crystal & space group & case & functional & remark & result \\
\hline
silver aluminum telluride (AgAlTe$_2$) & P3m1 & (11$\bar{2}$0) slab, 6.6 Å film & DFT (PBE) & doubtful: it includes the strain energy of another functional's geometry & surface energy 0.08 J/m² \\
CaGe2 & P63mc & In substituting for Ge (site 2 of 2), 1 in 16 & DFT (PBEsol) & - & substitution energy 0.30 eV \\